Computed values

Compound, Functional, 365 nm extinction ratio as a wire-grid polarizer [dB], Wire-grid polarizer transmittance at 365 nm [%]
Sm-type Li, "Meep, on r²SCAN", 3.7, 53